At the DFT (LDA) level, Ga4AsP2Bi in #111 shows an energy of mixing ΔE_mix (reference states: Ga4As3Bi and Ga4P3Bi, both in space group P-43m) of 2.871 meV/atom.